Computed values

## triclinic C18H32MnN2O8P2 (001) [P-1, triclinic], outermost layer H, subsurface CH4, C3H2 (out of C3H3), 2 H (out of H2N), PO (out of HPO) and O, from the bulk band edges
HSE06 hybrid DFT results
electron affinity: 3.54 eV

## monoclinic Ag2HgGeTeS3 (110) [Cm, monoclinic], outermost layer a half layer of Hg, subsurface Te, from the bulk band edges
HSE06 hybrid DFT results
electron affinity: 4.58 eV

## TlAlI4 [P21/c], (010) surface, ending in I (out of AlI2) over I, AlI (out of AlI2) and I, from the bulk band edges
HSE06 hybrid DFT results
electron affinity: 2.69 eV

## orthorhombic Ba2GaSbS5 (100) [Pnma, orthorhombic], outermost layer S, subsurface Sb, from the bulk band edges
HSE06 hybrid DFT results
electron affinity: 3.43 eV